Calculated properties

Ta2NaKO6 (No. 225), -4.5% biaxial strain in the (001) plane
functional: WC
computed lowest direct band-gap energy E_dir: 2.338 eV

Mo6IrAl (P4/mmm)
functional: GGA-PBEsol
frequency of the lowest Γ-point optical mode (negative values denote imaginary frequencies): 99.89 cm-1

CdHg2SeTe2 (P3m1)
functional: GGA-PBEsol
remark: doubtful: two programs disagree under PBEsol
average lattice thermal conductivity at 300 K: 1.343 W/m·K
300 K lattice thermal conductivity (LTC) transverse to the c axis: 1.368 W/m·K
c-axis lattice thermal conductivity at 300 K: 1.292 W/m·K
orientation-averaged phonon thermal conductivity at 300 K for isotopically pure material: 1.348 W/m·K

Mg4ZnSe5 (R3m)
functional: HISS
CBM effective mass: 0.20 m₀

TaHfLaO6 (No. 102)
functional: r²SCAN+D3(BJ)-ATM
cell volume per atom: 13.8 A^3/atom

CaMg2H6 (P4/mmm), +2.4% biaxial strain in the (110) plane
functional: DFT-LDA
cell volume per atom: 11.6 A^3/atom

AuGaIn2O6 (No. 2)
functional: MACE-MPA-0 (machine-learned potential)
bulk modulus B: 142 GPa

PbIr2Ge (No. 187)
functional: HSE
remark: doubtful
DOS within ~0.4 eV of EF: 0.344 states/eV per atom

Al3Si (No. 221)
functional: r²SCAN
ΔEf: 0.15 eV/atom

YIn2Sc2N5 (No. 160)
functional: PET-OMAD-S+D3(BJ) (machine-learned potential)
stiffness matrix element C44: 96.54 GPa
Poisson's ratio (Voigt–Reuss–Hill average): 0.251
polycrystalline longitudinal elastic wave velocity vl: 7.126 km/s
transverse acoustic velocity vT in polycrystalline form: 4.109 km/s
Debye temperature from elastic constants: 593.0 K

PtCoF6 (No. 148)
functional: PBEsol+DMFT
maximum long-time d-shell magnetic moment in the paramagnetic phase: 2.909 μB
largest instantaneous d-shell moment m_inst: 2.927 μB

ZnBiS2Cl (C2/m)
functional: GGA-PBEsol
remark: doubtful
reciprocal of the direction-averaged inverse hole effective mass: 0.545 m₀